Crystal & Symmetry & Functional & Cell volume per atom [Å3/atom] \\
\hline
CaLaGeSn & Amm2 & r2SCAN+SOC & 28.6 \\